* wurtzite MgSe [P63mc]: DFT-r2SCAN cell length a 4.222 Å, c-axis length 6.813 Å, density 3.261 g/cm³, mean NN distance 2.574 Å, shortest Se–X distance (X in the first shell) 2.574 Å, first-shell Se bond distance (max.) 2.581 Å; vs expt.: a = 4.145, c = 6.723 Å (hexagonal); MgSe (rock salt, Fm-3m): density 4.2 g/cm³
* Al1 B2 N3 [Cm], -1% (001) biaxial strain: PBEsol0 calculated minimum direct band gap 5.293 eV
* tantalum zirconium vanadium nitride (Ta2Zr2VN5) [P-6m2]: DFT-r2SCAN room-temperature resistivity 47.8 uOhm cm
* CaThI4Br2 [C2]: rev-vdW-DF2 (remark: doubtful) hole effective mass (harmonic mean over directions) 1.323 m_0
* In2PAs [P3m1]: SevenNet-0 (machine-learned potential) (remark: without LO-TO splitting) top zone-centre optical mode 308 1/cm
* magnesium aluminum selenide (MgAl2Se4) [R-3m]: r2SCAN+D3(BJ) lowest zone-centre optic mode frequency (negative when imaginary) 42.14 1/cm, average κL at 300 K 11.64 W/(m·K), κL (⊥ c, 300 K) 16.78 W/(m·K), lattice thermal conductivity κL along c at 300 K 1.368 W/(m·K), isotopically pure lattice thermal conductivity κ_pure at 300 K, averaged over x, y and z 12.46 W/(m·K)
* Sn2TiS3Se3 [P3m1]: DFT (LDA) calculated minimum direct band gap 0.314 eV
* B1 Ga5 N6 [P3m1]: DFT-PBEsol atomic volume 10.5 Å³/atom